Calculated properties

## Ba2LuBiO6 [C2/m]
SCAN results
remark: doubtful
hole effective mass (harmonic mean over directions): 1.017 m_0

## montroydite (mercury oxide), -1.5% uniaxial strain along [100]
r2SCAN+rVV10 results
remark: doubtful
hole effective mass (harmonic mean over directions): 1.218 m_0

## delafossite ScCuO₂ [No. 166], +4.5% biaxial strain in the (11-20) plane
HSE06 results
remark: doubtful
hole effective mass (harmonic mean over directions): 2.063 m_0

## HfWO₅ [No. 12], +1% uniaxial strain along [001]
AM05 results
hole effective mass (harmonic mean over directions): 2.107 m_0
strain-induced change in total energy: 0.601 meV/atom
tension-positive uniaxial stress: 1.430 GPa

## Zr4Pt4SnGeSi2 [Pm], -1.2% uniaxial strain along [001]
PBEsol results
hole effective mass (harmonic mean over directions): 0.459 m_0
strain-induced change in total energy: 1.633 meV/atom
tension-positive uniaxial stress: -2.245 GPa

## C₆H₆AlIO₂ [No. 2]
HSE06+D3 results
remark: doubtful
hole effective mass (harmonic mean over directions): 3.899 m_0

## Zn2MgWO6 [P21/c]
PBEsol results
hole effective mass (harmonic mean over directions): 1.532 m_0
median optical transition energy: 5.346 eV

## Pb₃HgSe₂Te₂ [No. 166]
PBEsol results
remark: doubtful: the gap is so narrow that the bands may be inverted
hole effective mass (harmonic mean over directions): 1.651 m_0

## CuC2N3 [Cmcm], +1% uniaxial strain along [001]
rev-vdW-DF2 results
remark: doubtful
hole effective mass (harmonic mean over directions): 1.125 m_0

## YAlTa2O8 [I-4]
PBEsol results
remark: doubtful
hole effective mass (harmonic mean over directions): 1.660 m_0

## Ga7AlTe3Se5 [P3m1]
LDA results
hole effective mass (harmonic mean over directions): 0.170 m_0

## Zn₂Sn₂As₃P [No. 5]
r²SCAN results
hole effective mass (harmonic mean over directions): 0.106 m_0

## Rb2MoOCl5 [I4mm]
r²SCAN results
hole effective mass (harmonic mean over directions): 2.354 m_0
largest on-site spin moment: 0.877 Bohr magnetons

## CaMg₅Se₆ [No. 12]
GLLB-SC results
hole effective mass (harmonic mean over directions): 0.451 m_0

## GaAl₄PAs₄ [No. 160], +1.12% shear strain between [1-100] and [11-20]
PBEsol results
hole effective mass (harmonic mean over directions): 0.223 m_0
strain-induced change in total energy: 0.398 meV/atom
τ: 0.508 GPa

## CsHgAs₃O₆ [No. 146]
PBEsol results
hole effective mass (harmonic mean over directions): 0.926 m_0